hydroxylated m-HfO₂(1̄11) termination (per nm²: 2.3 terminal OH, 2.3 μ-OH, 2.3 H₂O), surface O atom (bonded to 2 H and Hf; donating an H bond to O; 0.2 Å below the adsorbate-free surface's top heavy atom) beside intact adsorbed RuO4, adsorption density 0.76 nm⁻²; r²SCAN+rVV10 (remark: a bond of the surface opens); smallest bond length d(O–H): 0.96 Å; maximum bond distance r_max(O–H): 1.03 Å; O-Hf bond distance: 2.24 Å; H···O distance as donor D in D–H···O: 1.54 Å